Simulation summary

* ordered Cd0.2Hg0.8S (#119): SevenNet-0+D3(BJ) (machine-learned potential) Hill shear modulus 8.14 GPa, modulus of elasticity (Hill average) 23.27 GPa, elastic stiffness coefficient c11 70.39 GPa, elastic stiffness coefficient c12 41.48 GPa, elastic stiffness coefficient c13 51.91 GPa, elastic stiffness coefficient c33 58.87 GPa